Calculated properties

Q: What does RPBE give for two hcp ruthenium(0001) electrodes joined by 7 sulfur atoms per square nanometre (stacking from bottom to top, close-packed rows parallel) (remark: the same calculation in r2SCAN missed its lab check; an idealized interface; the parted faces rebuild; a lower structure may exist)?
A: The work of separation (at the weakest cut) is 2.20 J/m².